MgBaS$_2$ (space group Cmcm) was studied in DFT (PBEsol), where its average electron effective mass equals 0.47 m₀.
TiO2(B) (space group C2/m) (+1% uniaxial strain along [001]) was studied in GFN1-xTB (tight binding), where its calculated min. direct gap equals 2.131 eV. Measurements on unstrained TiO2 (anatase, I41/amd) find a smallest direct gap of 3.5 eV.